How well do first-principles methods describe La7Ir3 (P63mc)?

### Band gap
| source | value | notes |
|---|---|---|
| r2SCAN | 0.00 eV | calculated |
| PBE | 0.00 eV | calculated |
| optB86b-vdW | 0.00 eV | calculated |
| experiment | 0 eV | D10_2, a metal, no gap |